Simulation summary

Formula & Space group & Method & Average of the 2 shortest interatomic distances from the Ag site [Å] \\
\hline
AgAuI$_{2}$ & C2/m & r2SCAN & 2.724 \\